DFT results

a-SiO2 with a surface OH coverage of 4.1 per nm², reaction O-H* + MoO2Cl2 → O-MoO2Cl* + HCl at a full inhibitor layer of methanesulfonic acid (bound by MeSO3H + OH* → CH3SO3* + H2O; 3.4 per nm²), 1.45 nm² cell, gas at 10 Pa
functional: transition-state theory on rev-vdW-DF2//r2SCAN+rVV10
remark: not checked against measurements; one patch of a glass that a learned potential made; the slab has a lower form; with estimated vibrations
log10 of net reaction events per site per second at 250 °C, disregarding competing reactions: -16.4
log10 of net reaction events per site per second at 400 °C, disregarding competing reactions: -12.8
log10 of net reaction events per site per second at 550 °C, disregarding competing reactions: -10.5